[mBJ] Al2BPAs2 (P3m1, trigonal), at 12 GPa: calculated energy gap = 1.0 eV
[optPBE-vdW] Sc4Zn3Ga (R-3m, rhombohedral): DOS within ~0.2 eV of EF = 0.872 states/eV per atom
[r²SCAN] Zn5S2SeTe2 (R3m, rhombohedral), +0.5% uniaxial strain along [1-100]: volume per atom = 24 Å3/atom
[GW (G0W0 from HSE06)] In3AlSb4 (Pmm2): calculated energy gap = 0.9 eV
[GGA-PBEsol] HgSiN2 (I-42d, tetragonal): c33 = 242.6 GPa, c44 = 110.6 GPa, Hill-averaged Poisson ratio = 0.306, vL (polycrystal) = 5.809 km/s, S-wave velocity of the polycrystalline material = 3.069 km/s, Debye temperature (elastic) = 444.4 K
[LAK] TiMo3 (Immm, orthorhombic): DOS within ~0.2 eV of EF = 0.630 states/eV per atom, mean Fermi velocity ⟨vF⟩ = 4.663 10⁵ m/s
[PET-MAD-S 1.6 (machine-learned potential)] Cs2CdHgSb2 (P-6m2, hexagonal): c44 = 10.34 GPa, Hill-averaged Poisson ratio = 0.221, vL (polycrystal) = 2.726 km/s, S-wave velocity of the polycrystalline material = 1.631 km/s, Debye temperature (elastic) = 155.9 K
[GGA-PBEsol] CdSiS3 (R-3, rhombohedral): highest phonon frequency at q = 0 for the cell used in the calculation = 451.3 cm^-1
[r²SCAN] Y3Au2Ga (P4/mmm, tetragonal), +0.75% uniaxial strain along [100]: min. optical phonon freq. at Γ (imag. as negative) = 44.90 cm^-1
[r²SCAN] PdRhIn2 (P4/mmm, tetragonal): in-plane ρ0 × λ (⊥ c) = 13.09 10⁻¹⁶ Ω m², ρλ product along [001] = 8.725 10⁻¹⁶ Ω m²
[DD-RSH-CAM] GaSiCN (P3m1): calculated minimum vertical band gap = 4.433 eV
[N12] Ga2TaAsO8 (Cmmm, orthorhombic) (remark: doubtful: it includes the strain energy of another functional's geometry): enthalpy of formation = -1.9 eV/atom
[HSE] Cs2Cd2SSe2 (C2/m, monoclinic), -1% biaxial strain in the (100) plane (remark: without LO-TO splitting): ω_max(Γ) = 328 cm^-1
[GGA-PBEsol] CaVNiAs2 (I-4m2, tetragonal): DOS within ~0.2 eV of EF = 0.546 states/eV per atom, spin polarization near EF = 55.52 %, Hill shear modulus = 28.99 GPa, isotropic Young's modulus in the Voigt–Reuss–Hill (VRH) scheme = 76.87 GPa, c11 = 139.7 GPa, c12 = 63.85 GPa
[HSE] Sn6S5Te (C2/m, monoclinic), on the lattice of Pb6S5Te: calculated energy gap = 0.2 eV
[r²SCAN] Sr4Sb2O (I4mm, tetragonal): volume per atom = 31 Å3/atom